Simulation summary

At the DFT-r2SCAN level, Sr4Rh2ZrO9 in P321, trigonal shows a Pugh ratio (K/G) of 2.13, a speed of longitudinal sound waves of 5.52 km/s, a transverse speed of sound of 2.97 km/s, an average speed of sound of 3.31 km/s, a Debye temperature (ΘD) of 411 K and a minimum lattice contribution to the thermal conductivity of 1.1 W m⁻¹ K⁻¹. At the DFT-r2SCAN level, NiCu in C2/m, monoclinic (remark: metallic, and in good metals electrons carry most of the heat) shows a Pugh ratio (K/G) of 2.79, a speed of longitudinal sound waves of 5.51 km/s, a transverse speed of sound of 2.72 km/s, an average speed of sound of 3.05 km/s, a Debye temperature (ΘD) of 409 K and a minimum lattice contribution to the thermal conductivity of 1.2 W m⁻¹ K⁻¹. At the DFT-r2SCAN level, In2WO6 in P4_2/mnm, tetragonal shows a Pugh ratio (K/G) of 2.47, a speed of longitudinal sound waves of 6.28 km/s, a transverse speed of sound of 3.22 km/s, an average speed of sound of 3.61 km/s, a Debye temperature (ΘD) of 465 K and a minimum lattice contribution to the thermal conductivity of 1.3 W m⁻¹ K⁻¹. According to r2SCAN+rVV10, KSb in P2_1/c, monoclinic has a Pugh ratio (K/G) of 2.22, a speed of longitudinal sound waves of 2.84 km/s, a transverse speed of sound of 1.50 km/s, an average speed of sound of 1.68 km/s, a Debye temperature (ΘD) of 150 K and a minimum lattice contribution to the thermal conductivity of 0.29 W m⁻¹ K⁻¹. At the DFT-r2SCAN level, Mg4Rh3Ag in I4/mmm, tetragonal (remark: metallic, and in good metals electrons carry most of the heat) shows a Pugh ratio (K/G) of 1.94, a speed of longitudinal sound waves of 5.22 km/s, a transverse speed of sound of 2.88 km/s, an average speed of sound of 3.21 km/s, a Debye temperature (ΘD) of 385 K and a minimum lattice contribution to the thermal conductivity of 0.99 W m⁻¹ K⁻¹. At the DFT-r2SCAN level, YSc2Hf3N6 in C2/m, monoclinic (remark: metallic, and in good metals electrons carry most of the heat) shows a Pugh ratio (K/G) of 1.34, a speed of longitudinal sound waves of 7.12 km/s, a transverse speed of sound of 4.36 km/s, an average speed of sound of 4.81 km/s, a Debye temperature (ΘD) of 626 K and a minimum lattice contribution to the thermal conductivity of 1.7 W m⁻¹ K⁻¹. At the DFT-r2SCAN level, PdAu2In4 in R-3m, rhombohedral (remark: metallic, and in good metals electrons carry most of the heat) shows a Pugh ratio (K/G) of 5.14, a speed of longitudinal sound waves of 3.19 km/s, a transverse speed of sound of 1.25 km/s, an average speed of sound of 1.42 km/s, a Debye temperature (ΘD) of 150 K and a minimum lattice contribution to the thermal conductivity of 0.40 W m⁻¹ K⁻¹. According to DFT-r2SCAN, Ti7In3 in C2/m (remark: metallic, and in good metals electrons carry most of the heat) has a Pugh ratio (K/G) of 2.17, a speed of longitudinal sound waves of 5.22 km/s, a transverse speed of sound of 2.79 km/s, an average speed of sound of 3.11 km/s, a Debye temperature (ΘD) of 350 K and a minimum lattice contribution to the thermal conductivity of 0.86 W m⁻¹ K⁻¹. At the r2SCAN+rVV10 level, Y5AsTe5 in C2/m, monoclinic (remark: metallic, and in good metals electrons carry most of the heat) shows a Pugh ratio (K/G) of 1.58, a speed of longitudinal sound waves of 4.23 km/s, a transverse speed of sound of 2.48 km/s, an average speed of sound of 2.75 km/s, a Debye temperature (ΘD) of 263 K and a minimum lattice contribution to the thermal conductivity of 0.53 W m⁻¹ K⁻¹. At the DFT-r2SCAN level, La3Co4 in Immm, orthorhombic (remark: metallic, and in good metals electrons carry most of the heat) shows a Pugh ratio (K/G) of 3.45, a speed of longitudinal sound waves of 3.40 km/s, a transverse speed of sound of 1.55 km/s, an average speed of sound of 1.75 km/s, a Debye temperature (ΘD) of 186 K and a minimum lattice contribution to the thermal conductivity of 0.46 W m⁻¹ K⁻¹. According to DFT-r2SCAN, Ti3W2MoB4 in Amm2, orthorhombic (remark: metallic, and in good metals electrons carry most of the heat) has a Pugh ratio (K/G) of 1.31, a speed of longitudinal sound waves of 7.50 km/s, a transverse speed of sound of 4.62 km/s, an average speed of sound of 5.09 km/s, a Debye temperature (ΘD) of 676 K and a minimum lattice contribution to the thermal conductivity of 1.8 W m⁻¹ K⁻¹. At the r2SCAN+rVV10 level, C4H14Na2O9S4 in Pc, monoclinic shows a Pugh ratio (K/G) of 2.14, a speed of longitudinal sound waves of 4.28 km/s, a transverse speed of sound of 2.30 km/s, an average speed of sound of 2.57 km/s, a Debye temperature (ΘD) of 353 K and a minimum lattice contribution to the thermal conductivity of 1.1 W m⁻¹ K⁻¹. According to DFT-r2SCAN, MgPd4Ag3 in I4/mmm, tetragonal (remark: metallic, and in good metals electrons carry most of the heat) has a Pugh ratio (K/G) of 3.39, a speed of longitudinal sound waves of 4.25 km/s, a transverse speed of sound of 1.95 km/s, an average speed of sound of 2.20 km/s, a Debye temperature (ΘD) of 261 K and a minimum lattice contribution to the thermal conductivity of 0.72 W m⁻¹ K⁻¹. According to DFT-r2SCAN, TaCrPt6 in P4/mmm, tetragonal (remark: metallic, and in good metals electrons carry most of the heat) has a Pugh ratio (K/G) of 2.39, a speed of longitudinal sound waves of 4.54 km/s, a transverse speed of sound of 2.35 km/s, an average speed of sound of 2.63 km/s, a Debye temperature (ΘD) of 316 K and a minimum lattice contribution to the thermal conductivity of 0.83 W m⁻¹ K⁻¹. At the DFT-r2SCAN level, MgRuF6 in R-3, rhombohedral shows a Pugh ratio (K/G) of 0.96, a speed of longitudinal sound waves of 4.16 km/s, a transverse speed of sound of 2.74 km/s, an average speed of sound of 3.00 km/s, a Debye temperature (ΘD) of 385 K and a minimum lattice contribution to the thermal conductivity of 1.0 W m⁻¹ K⁻¹. At the DFT-r2SCAN level, La2Zr2O5Se2 in I4/mmm, tetragonal shows a Pugh ratio (K/G) of 2.21, a speed of longitudinal sound waves of 5.65 km/s, a transverse speed of sound of 3.00 km/s, an average speed of sound of 3.36 km/s, a Debye temperature (ΘD) of 376 K and a minimum lattice contribution to the thermal conductivity of 0.92 W m⁻¹ K⁻¹. According to DFT-r2SCAN, Ti5Co4Cu in P4/mmm, tetragonal (remark: metallic, and in good metals electrons carry most of the heat) has a Pugh ratio (K/G) of 1.96, a speed of longitudinal sound waves of 6.28 km/s, a transverse speed of sound of 3.46 km/s, an average speed of sound of 3.86 km/s, a Debye temperature (ΘD) of 482 K and a minimum lattice contribution to the thermal conductivity of 1.3 W m⁻¹ K⁻¹. According to DFT-r2SCAN, K2Nd(NO3)5·2H2O in Fdd2, orthorhombic has a Pugh ratio (K/G) of 2.31, a speed of longitudinal sound waves of 3.74 km/s, a transverse speed of sound of 1.96 km/s, an average speed of sound of 2.19 km/s, a Debye temperature (ΘD) of 281 K and a minimum lattice contribution to the thermal conductivity of 0.79 W m⁻¹ K⁻¹. According to DFT-r2SCAN, KBC4O8 in Cmcm, orthorhombic has a Pugh ratio (K/G) of 1.86, a speed of longitudinal sound waves of 3.79 km/s, a transverse speed of sound of 2.12 km/s, an average speed of sound of 2.36 km/s, a Debye temperature (ΘD) of 297 K and a minimum lattice contribution to the thermal conductivity of 0.80 W m⁻¹ K⁻¹. According to DFT-r2SCAN, ordered Sr0.5Ca0.5Ir2 in F-43m, cubic (remark: metallic, and in good metals electrons carry most of the heat) has a Pugh ratio (K/G) of 2.67, a speed of longitudinal sound waves of 4.33 km/s, a transverse speed of sound of 2.16 km/s, an average speed of sound of 2.43 km/s, a Debye temperature (ΘD) of 274 K and a minimum lattice contribution to the thermal conductivity of 0.69 W m⁻¹ K⁻¹. According to DFT-r2SCAN, Hf3Mn2Si4 in C2/m (remark: metallic, and in good metals electrons carry most of the heat) has a Pugh ratio (K/G) of 1.62, a speed of longitudinal sound waves of 5.21 km/s, a transverse speed of sound of 3.03 km/s, an average speed of sound of 3.36 km/s, a Debye temperature (ΘD) of 400 K and a minimum lattice contribution to the thermal conductivity of 1.0 W m⁻¹ K⁻¹. At the DFT-r2SCAN level, Ca3Ga2 in P4/mbm, tetragonal (remark: metallic, and in good metals electrons carry most of the heat) shows a Pugh ratio (K/G) of 1.67, a speed of longitudinal sound waves of 4.55 km/s, a transverse speed of sound of 2.62 km/s, an average speed of sound of 2.91 km/s, a Debye temperature (ΘD) of 285 K and a minimum lattice contribution to the thermal conductivity of 0.59 W m⁻¹ K⁻¹. At the DFT-r2SCAN level, ZnAl2Se2S2 in Pm, monoclinic shows a Pugh ratio (K/G) of 1.72, a speed of longitudinal sound waves of 4.70 km/s, a transverse speed of sound of 2.69 km/s, an average speed of sound of 2.99 km/s, a Debye temperature (ΘD) of 313 K and a minimum lattice contribution to the thermal conductivity of 0.69 W m⁻¹ K⁻¹. At the DFT-r2SCAN level, La2RhPdP2 in P-6m2, hexagonal (remark: metallic, and in good metals electrons carry most of the heat) shows a Pugh ratio (K/G) of 2.74, a speed of longitudinal sound waves of 4.85 km/s, a transverse speed of sound of 2.40 km/s, an average speed of sound of 2.70 km/s, a Debye temperature (ΘD) of 292 K and a minimum lattice contribution to the thermal conductivity of 0.71 W m⁻¹ K⁻¹.